Simulation summary

We ran r²SCAN on Ti<sub>3</sub>ZnC [Cmcm, no. 63] and found that its absorptive part of the interband relative permittivity at 3 eV is 13 and its absorptive part of the interband relative permittivity at 5 eV is 9.3.
When Ca<sub>2</sub>LaGeN [P4/mmm, no. 123] is calculated with r²SCAN, the absorptive part of the interband relative permittivity at 3 eV is 13 and the absorptive part of the interband relative permittivity at 5 eV is 6.9.